Cu4MgO3 (#15)
functional: r2SCAN meta-GGA
net magnetic moment μ: 0.0 μB per atom

Co4Sn5 (#63)
functional: r2SCAN meta-GGA
remark: the magnetic order is undecided
net magnetic moment μ: 0.0 μB per atom